Simulation summary

| compound | space group | case | functional | remark | surface formation energy [J/m²] |
|---|---|---|---|---|---|
| Sr2CaGa8 (1 0 1) surface | Immm | - | r²SCAN | - | 0.83 |
| TaBeB (1 0 5) surface | I4_1md | - | r²SCAN | - | 3.84 |
| WTe5 (0 1 3) surface | Cmcm | - | r2SCAN+rVV10 | - | 0.18 |
| Mn2OsN (10-11) surface | P-6m2 | spin-restricted | r²SCAN | - | 3.52 |
| Cs6SBr | C2/m | (021) surface | r2SCAN+rVV10 | - | 0.14 |
| IrBO3 (11-21) surface | P6_3/m | - | r²SCAN | may be polar | 1.26 |
| Ta3C2N (10-10) surface | P6_3/mmc | - | r²SCAN | - | 2.58 |
| ScCoGa2Al11 (1 1 4) surface | P4mm | spin-restricted | PBEsol | - | 1.18 |